formula & case & method & remark & adsorption energy for H$_2$O bound to a cationic metal or metalloid centre [eV] & H$_2$O adsorption energy minus NH$_3$ adsorption energy on a metal/metalloid cation [eV] \\
\hline
2H-CuYO$_2$ & (10$\bar{1}$0) surface plane & DFT-r2SCAN & with the H2O split & -0.86 & -0.04 \\